DFT results

With scalar-relativistic CCSD(T), we obtain for a single gas-phase pair of neutral K and Ta atoms (most stable electronic state found, E = 0 for the dissociated atoms) (remark: not checked against measurements; lacks spin-orbit coupling, which matters here; less sure, as one determinant describes the pair poorly) a two-body interaction energy at 2 Å separation of 3.103 eV and a two-body interaction energy at 2.2 Å separation of 1.586 eV. With r2SCAN + Boltzmann transport with a constant mean free path, we obtain for LaRhSi in P213 (r2SCAN structure) (remark: this method missed its lab check) an ordinary Hall coefficient for ω_cτ ≪ 1 at 295 K (R_H < 0 for electrons) of 10.5 ×10⁻¹⁰ m³/C. Calculations on an O atom (neighbours Ga at 1.85 Å (which has 5 O), Ga at 1.95 Å (5 O), Ga at 2.02 Å (5 O); H at 2.28 Å; 2.28 Å from the defect) at interstitial H (charge 0; as unbonded H; nearest metals Ga at 2.4 Å, Ga at 2.4 Å, Ga at 2.5 Å, Ga at 2.7 Å and Ga at 3.0 Å) in Ga2O3 in the amorphous state with HSE06 on r2SCAN geometries (remark: a learned potential made the glass; this form is never the stable one in HSE06) yield a local s spin magnetization inside the PAW sphere of 0.004 electrons and a p component of the local spin magnetization in the PAW sphere of 0.059 electrons. Calculations on antipolar orthorhombic (Pbca) HfO2 with Sc on 3.12% of the cation sites and F on 1.56% of the anion sites (stress-free, one quasi-random Hf31ScO63F cell) with LDA (remark: not checked against measurements) yield a shortest pseudocubic lattice parameter of 4.948 Å, a length of the middle pseudocubic axis of 5.004 Å and a longest edge of the pseudocubic cell of 5.175 Å. Calculations on B4NiSc in No. 55 (DFT-r2SCAN optimised structure, c_0 < a_0 < b_0) with PBEsol yield a ⟨v_F⟩ of 3.66 ×10⁵ m/s. Calculations on an O atom (bonded to 2 In, 1 Ga and 1 Zn at 2.01 to 2.15 Å) in amorphous In-Ga-Zn oxide (In:Ga:Zn = 3:2:1) (defect-free, quenched sample 1) with r2SCAN with semicore states (remark: such values missed their lab check; a learned potential made the glass) yield an electric quadrupole coupling constant C_Q of the O-17 nucleus of 1.84 MHz. Calculations on Al(CH3CH(CH2)CH3)3Cl adsorbed on Al-terminated γ-TiAl(110) with RPBE//rev-vdW-DF2 (remark: the same calculation in rev-vdW-DF2 missed its lab check) yield a formation energy ΔE_f with respect to solid aluminum and gaseous CH4, HCl and H2 of 8.79 eV. With PBEsol, we obtain for Co on the Al site at the Σ3 (112)[1-10] symmetric tilt grain boundary of CsCl-type NiAl (number of solute atoms per unit GB area = 1.24 nm⁻²) a Co impurity moment of 1.23 μB.